DFT results

TaSe2 (tantalum(IV) selenide) (No. 194), two-dimensional crystal, 4 layers by optB86b-vdW → energy of cleavage 0.43 J m⁻²
InGa5Se4S2 (Cm), sheet, 1 layer by HSE06@PBE (remark: doubtful) → electron affinity 3.57 eV